Formula & Symmetry & System & Theory & Remark & Result \\
\hline
2H-MoSe$_2$ & - & Pd$_{Mo}$ center, 1 in every 8 substituted & r2SCAN+D3(BJ) & - & lattice parameter along the a axis 3.312 Å; lattice parameter c 13.00 Å; avg. dopant–NN distance (6 neighbors) 2.607 Å; relative change in mean atomic volume 1.035 % \\
tetragonal In$_7$Pd$_2$Ca (100) & I4/mmm & 9.2 Å thick & HSE12 & doubtful & electronic density of states near the Fermi level (within about 0.2 eV) 0.507 states/eV per atom \\
monoclinic ordered Sn$_{0.4}$Ge$_{0.6}$Te & Cm & neutral Te$_{i}$ center, 40-atom supercell, elemental reference states & GGA-PBEsol & - & ΔE$_f$ 2.50 eV \\
orthorhombic VTiO$_4$ & Pmc2$_1$ & neutral Va$_{O}$ center (next to 2 Ti and 1 V), calculated in a cell of 24 atoms & r²SCAN & - & calculated largest E$_g$ near the Fermi energy 1.737 eV; calculated energy gap between occupied and unoccupied states 0.000 eV \\
tetragonal ordered Ga$_2$SiTe$_{0.5}$Se$_{0.5}$ & I$\bar{4}$ & - & PET-OMAD-S (machine-learned potential) & - & atomic volume 24.1 Å³ per atom \\
Cs2SnHg2Te4 & C2/m & (010) surface, 7.0 Å film & PET-MAD-S 1.6+D3(BJ) (machine-learned potential) & - & surface energy 0.28 J m⁻² \\
tetragonal ScYAs (100) & P4/nmm & 8.1 Å thick & GGA-PBEsol & - & surface energy 1.33 J m⁻² \\
orthorhombic CdMg$_2$S$_2$Se & Cmc2$_1$ & Au$_{Mg}$ center, 1 in every 12 substituted & TASK & - & total magnetic moment per cell 0.993 μ_B; max. atomic spin moment m$_s$ 0.294 μ_B \\
tetragonal Ga$_4$Ti$_2$La & I4/mmm & - & PET-MAD-S 1.6 (machine-learned potential) & - & compression modulus 80 GPa \\
monoclinic Ag$_2$TeO$_3$ (001) & P2$_1$/c & 10.8 Å thick & HSE12s & - & calculated bandgap 3.13 eV \\
Ti3Ir2In3 & P-62m & Mo substituting for Ti, 1 in 9 & r2SCAN+SOC & doubtful: it includes the strain energy of another functional's geometry & substitution energy E$_{sub}$ 1.82 eV \\
orthorhombic PtCaP & Pmc2$_1$ & - & PET-OMat-S (machine-learned potential) & - & atomic volume 20.1 Å³ per atom \\
InAlTe3 & Cc & - & GGA-PBEsol & without LO-TO splitting & highest optical phonon frequency at Γ 341 cm⁻¹ \\
tetragonal Au$_2$Cs$_3$I & P4/mmm & neutral v$_{Cs}$ center (next to 4 Au, 6 Cs and 4 I), calculated in a cell of 24 atoms & r²SCAN & doubtful: the cell, or its vacuum, may be too small for this result & displacement d$_{max}$ of the most displaced host atom 1.239 Å \\
SrHN & Pnma & - & PET-MAD-S 1.6 (machine-learned potential) & - & atomic volume 13.8 Å³ per atom \\
Lu2ZrTiO7 & Imma & - & revTPSS & - & electron effective mass 0.65 m_e \\
Ti7CN6 & C2/m & neutral Ti vacancy (site 3 of 4), 42-atom cell & r²SCAN & - & electronic density of states near the Fermi level (within about 0.4 eV) 0.320 states/eV per atom \\
Ba2PbF6 & Immm & (001) surface, 6.4 Å film & MACE-MPA-0 (machine-learned potential) & - & surface energy 0.60 J m⁻² \\
ZrTaAlC & P63mc & - & GGA-PBEsol & - & atomic volume 15.4 Å³ per atom \\
tetragonal Cu$_2$Sc$_2$Ba$_3$O$_5$S$_2$ & I4/mmm & Pd$_{Cu}$ center, 1 in every 4 substituted & LDA+U & doubtful: the moment doesn't fit the electron count, so bands are partly filled on this k-mesh & total magnetic moment per cell 0.583 μ_B; max. atomic spin moment m$_s$ 0.194 μ_B \\
HfTiBr6 & P-31m & - & vdW-DF2 & - & electronic density of states near the Fermi level (within about 0.4 eV) 0.491 states/eV per atom; spin polarisation of the electronic states near the Fermi level 54.67 %; max. atomic spin moment m$_s$ 0.626 μ_B \\
ZnPd$_2$Ta & - & (110) film, ca. 8 Å thick, outermost palladium exchanged for cobalt & HSE & - & net magnetization 0.35 Bohr magnetons per atom \\
Rh2MnSe6 & P-1 & - & PBEsol+DMFT & - & calculated bandgap 0.00 eV \\
WC-type ZrSe (11$\bar{2}$0) & P$\bar{6}$m2 & 5.3 Å thick & DFT-LDA & doubtful: it includes the strain energy of another functional's geometry & surface energy 1.54 J m⁻² \\